Compound & Space group & Theory & Remark & Result \\
\hline
CaZnCd2O4 & P-42m & vdW-DF2 & - & atomic volume 17 Å^3/atom \\
Ga$_{2}$Al$_{3}$As$_{2}$Sb$_{3}$ & #8 & PET-OMAD-S (machine-learned potential) & without LO-TO splitting & highest optical phonon frequency at Γ 334 cm-1 \\